DFT results

Crystal, System, Functional, Remark, 1-standard-deviation spread of the In 3d XPS chemical shift over the 14 sites at which that atom is indium [eV], 1-standard-deviation spread of the Zn 2p XPS chemical shift over the 9 sites at which that atom is zinc [eV]
amorphous In-Zn mixed oxide with a molar In-to-Zn ratio of 1:3, metal with a share of the trapped electrons at interstitial H (charge -1; with two electrons trapped on metals), HSE06 ΔSCF on r2SCAN geometries, not checked against measurements; a learned potential made the glass; most sites may ionize in a larger cell; some sites include a lasting rearrangement of the glass; most sites are probably less stable than at charge +1, 0.24, 0.30